Computed values

- TaMn4Mo5 (space group P4/mmm): DFT (PBEsol) bulk modulus B 233 GPa
- TiMo2Cu (space group P4mm): PET-OMat-S (machine-learned potential) bulk modulus B 177 GPa
- SrRhO6Br (space group P312): r2SCAN meta-GGA bulk modulus B 106 GPa
- HfSiSe (space group P4/nmm): r2SCAN meta-GGA (remark: doubtful: it relaxed to a cell whose proportions differ from the given one's by over 8%) bulk modulus B 52 GPa
- Hg4MgSe4Te (space group Imm2): PET-OMat-S+D3(BJ) (machine-learned potential) bulk modulus B 45 GPa
- SrCaP4 (space group C2): HSE06 hybrid DFT bulk modulus B 39 GPa
- TaPtGe (space group Pnma): r2SCAN meta-GGA bulk modulus B 194 GPa
- MgCrMn2B4 (space group Pmmm): DFT (PBEsol) bulk modulus B 197 GPa
- PtAgRu6 (space group P2/m): MACE-MPA-0 (machine-learned potential) bulk modulus B 249 GPa
- MgMn4S3Se2 (space group R3m), cell parameters taken from MgCd4S3Se2: MACE-MPA-0 (machine-learned potential) bulk modulus B 35 GPa
- Ni2PbGa2 (space group P63/mmc): MACE-MPA-0 (machine-learned potential) bulk modulus B 78 GPa
- Sc3RuIr2Pb3 (space group P-62m): PET-OMAD-S (machine-learned potential) bulk modulus B 122 GPa
- C4H8N2S2 (space group C2/c): rVV10 bulk modulus B 16 GPa
- InNi5 (space group P-62m): MACE-MPA-0 (machine-learned potential) bulk modulus B 153 GPa
- ZnHfF6 (space group P-31c): DFT-LDA bulk modulus B 63 GPa
- Zr5Ga2C3 (space group R-3m): PET-MAD-S 1.6 (machine-learned potential) bulk modulus B 134 GPa
- BaPtPb3 (space group I4mm): DFT (PBEsol) bulk modulus B 57 GPa
- Fr3HF2 (space group P-3m1): PET-MAD-S 1.6+D3(BJ) (machine-learned potential) bulk modulus B 22 GPa
- BePbN2 (space group I-42d): DFT (PBEsol) bulk modulus B 144 GPa
- CoNi2Hg (space group P4/mmm), cell parameters taken from CoNi2Zn: r2SCAN meta-GGA bulk modulus B 360 GPa
- LuBiO3 (space group R3c): r2SCAN meta-GGA bulk modulus B 59 GPa
- ScTi2B6 (space group P6/mmm): SevenNet-l3i5 (machine-learned potential) bulk modulus B 220 GPa
- Fe3CoNi2 (space group C2/m): DFT (PBEsol) bulk modulus B 192 GPa
- CrNi2Ga (space group P4/mmm): DFT (PBEsol) bulk modulus B 177 GPa